Within HSE06, monoclinic In6SnP4As2Sb (C2) (middle one of the dopant pairs) is found to have a calculated highest occupied to lowest unoccupied eigenvalue gap of 0.000 eV.